First-principles data

When Ga2 Ge1 S5 (Cmcm) is calculated with r2SCAN, the volume is 25 Å³ per atom.
When C₂₀H₁₆Br₄FeS₈Se₈ (P1̄) (ε_[010] = +1%, uniaxial) is calculated with rVV10, the volume is 16 Å³ per atom.
When Ag2MgGeS4 (I-42m) (on the lattice of K2MgGeS4) is calculated with HSE06, the computed smallest direct gap is 1.883 eV.
When Cl5 Ga1 Sn1 (Immm) is calculated with PBEsol, the volume is 28 Å³ per atom.
When Ag2InGaGeO6 (C2) is calculated with HSE06, the computed smallest direct gap is 2.282 eV and the median energy of the optical transitions is 9.246 eV.
When Mg1 Pd2 Zr1 (P6₃/mmc) is calculated with RPA@r2SCAN, the energy relative to the Fm-3m structure is 36.90 meV/atom.
We ran GW (G0W0 from r2SCAN) on Mg2CdZnS4 (P3m1) (+2.4% biaxial strain in the (0001) plane, other dimensions held) and found that its computed smallest direct gap is 3.245 eV.
When C₆H₉AlF₃NO (P2₁/c) is calculated with HSE06+D3(BJ), the energy of formation is -0.8 eV per atom.